cesium chromium selenide CsCr₂Se₄ [P2/m, No. 10]
functional: r²SCAN
remark: the magnetic order is undecided
magnetic moment: 0.76 μB per atom

calcium gallium oxide Ca₂Ga₂O₅ [Ima2, No. 46]
functional: r²SCAN
magnetic moment: 0.00 μB per atom

intermetallic Hf₄IrTl [P4/mmm, No. 123]
functional: vdW-DF-cx
magnetic moment: 0.00 μB per atom

ThOSe [P4/nmm]
functional: r²SCAN+rVV10
magnetic moment: 0.00 μB per atom